First-principles data

Q: What does HSE06 hybrid DFT give for cubic Al4Si12C15 (I-43m)?
A: The ΔHf is -0.13 eV per atom.

Q: What does r2SCAN+rVV10 give for trigonal SnNb2S6 (P-3m1)?
A: The ΔHf is -0.94 eV per atom.

Task: estimate the r2SCAN+U+rVV10 result for monoclinic BiAsTe3 (C2/m).
Answer: ΔHf -0.11 eV per atom

Task: estimate the r2SCAN meta-GGA result for cubic thulium pyrogermanate (Tm2Ge2O7) (Fd-3m).
Answer: ΔHf -2.92 eV per atom

Measurements on V2O5 (Pmmn) find a formation enthalpy of -373 kcal/mol (298 K).
Q: What does r2SCAN meta-GGA give for monoclinic vanadium pentoxide (V2O5) (C2/m)?
A: The ΔHf is -2.46 eV per atom.

Q: What does r2SCAN meta-GGA give for orthorhombic LaRhSe3 (Pnma)?
A: The ΔHf is -1.43 eV per atom.

Task: estimate the HSE06+D3 result for orthorhombic Y2SeS2 (Pnma).
Answer: ΔHf -2.40 eV per atom

Task: estimate the r2SCAN meta-GGA result for monoclinic In2(CN2)3 (C2).
Answer: ΔHf 0.00 eV per atom